crystal  symmetry  theory  remark  excess enthalpy over a mechanical mixture of I4/mmm Sr₂RuO₄ and I4/mmm Sr₂IrO₄ [meV per atom]
Sr4IrRuO8  Cmmm  DFT (r2SCAN)  doubtful: the cell and its end members may not have kept one structure  -24.49